Computed values

According to r²SCAN+rVV10, the reaction HfCp(NMe2)3 → C11H22HfN3* + H* (by C-H scission; HfCp(NMe2)3 = (cyclopentadienyl)tris(dimethylamido)hafnium) at a full inhibitor layer of benzaldehyde (bound by benzaldehyde → C7H5O* + ½ H2; 2.5 per nm²), less one molecule per cell, on clean Ru(0001) surface (1.57 nm² cell) (remark: an unconfirmed saddle) has a Bader charge of the reacting Ru atom at the transition state of 0.04 e, a Bader charge of the reacting C atom at the transition state of 0.52 e and a Bader charge of the reacting H atom at the transition state of -0.22 e.